Task: estimate the PBE0-D3(BJ) result for the gas-phase reaction CH3Cl → CH2Cl + H.
Answer: C-H bond length to the leaving ligand in the reactant 1.086 Å, total bond order to the leaving ligand (Wiberg-Mayer analysis) 0.94, inverse compliance constant of the breaking bond 543 N/m, Q_Bader(L), L = leaving ligand, reactant geometry 0.05 e and bond snapping energy (electronic, unrelaxed fragments) 460 kJ/mol